Computed values

According to r2SCAN+rVV10, the reaction B2H6(g) → BH3* + BH3(g) (dissociative adsorption) at the two atoms of one dimer (bare Ge and bare Ge) on otherwise H-covered Si(001)-2×1, with its top two layers of Ge (2.36 nm² cell) (remark: the saddle covers only part of the step) has a d(B–Ge) at the TS (bond formed) of 2.40 angstrom, a transition-state interatomic distance of the B–B bond broken in the reaction of 1.90 angstrom, a R(B-H) in the transition-state geometry, shorter of the two bonds broken of 1.34 angstrom, a R(B-H) in the transition-state geometry, longer of the two bonds broken of 1.81 angstrom and a lower bound on the size of the imaginary frequency along the reaction coordinate at the TS of 332 cm^-1.